substrate-free ZrO₂ film 6 cation layers thick, cut parallel to the (101) plane of the tetragonal P42/nmc crystal, indices referred to a 3.6 × 3.6 × 5.2 Å cell, clean surfaces, 1 Ba substituting for Zr and 1 O vacancy per 45 Å² surface cell, dopants in the second cation layer from the surface; r²SCAN+rVV10 (remark: not checked against measurements); mean Ba ECoN: 8.5; avg. bond length (Ba): 2.624 Å; mean Ba Bader charge: 1.55 e; min. V_O–Ba spacing: 1.77 Å; mean bond-vector change far from the dopant atoms: 0.06 Å